Calculated properties

Q: What does r2SCAN+rVV10 give for the band of the O-H stretch of weakly hydrogen-bonded OH bonded to Si (the higher in wavenumber of 2 such; 3 modes per cell) at the reacting site before the step O-H* + HfCl4 → O-HfCl3* + HCl on hydroxylated (101) face of α-cristobalite SiO$_2$ with 4.9 OH nm⁻² present as single silanols (1.6 nm² supercell)?
A: The mean bond distance of the stretching bonds is 0.964 angstrom, the bond-projected interatomic force constant in Cartesian coordinates is 48.9 eV/Å² and the H-bond contact distance between H and O is 2.55 angstrom.